DFT results

CdAs2 in I4122, at a pressure of 3 GPa by HSE06@PBE → calculated electronic band gap 0.84 eV; vs observed: CdAs2 (I4122) at ambient pressure: band gap = 1.0 eV (298 K)
InAlAsSb in P-4m2 by DFT-HSE06 → calculated electronic band gap 0.85 eV
Mg3N2 in R-3c, +1% uniaxial strain along [0001], other dimensions held by DFT-r2SCAN → strain-induced change in total energy 0.715 meV/atom, uniaxial stress σ (positive in tension) 2.119 GPa
Cs2SnS2O8 in R-3m by DFT-HSE06 → calculated minimum direct band gap 5.328 eV
ordered Sn0.5Ge0.5S in Pm by DFT (LDA) (remark: doubtful: the gap is so narrow that the bands may be crossed or inverted) → calculated minimum direct band gap 0.625 eV
Cs3RbPd2Se4 in C2 by DFT-r2SCAN (remark: doubtful) → average electron effective mass 0.91 m_e
SrCd4Se2S3 in Immm by DFT-HSE06 → calculated minimum direct band gap 1.587 eV
CsC2O2 in C2/m, uniaxially strained by -1.2% along [010] by DFT-PBEsol → calculated minimum direct band gap 2.720 eV
CaInGe in C2/m by DFT-r2SCAN → mean Ca-site bond distance (CN = 12) 3.380 Å
Cs2CdH4 in I4/mmm by OFR2 (remark: doubtful) → hole effective mass m_h* harmonically averaged over directions 1.343 m_e
CsHO in Cmc21 by r²SCAN+D3(BJ)+SOC → calculated minimum direct band gap 4.569 eV
BaTaN2 in R-3m by DFT-r2SCAN (remark: without LO-TO splitting) → ω_max(Γ) 558 1/cm